Calculated properties

We ran r²SCAN on an O atom (bonded to 2 Ga and 1 Zn; 2.53 Å from the defect) at an O vacancy holding two H (charge 0; as two H on metals; the missing O was bonded to 2 Ga and 1 Zn; nearest metals Ga at 1.8 Å, Ga at 1.9 Å, Zn at 2.4 Å, Zn at 2.6 Å and Ga at 3.4 Å) in amorphous gallium zinc oxide with an atomic Ga:Zn ratio of 1:1 (remark: not checked against measurements; a learned potential made the glass; includes a lasting rearrangement of the glass; with the core hole its sign may differ) and found that its initial-state O 1s core-level binding energy shift relative to the O average in the defect-free film is 0.04 eV and its initial-state O 1s core-level binding energy shift relative to the same atom in the defect-free structure is -0.03 eV.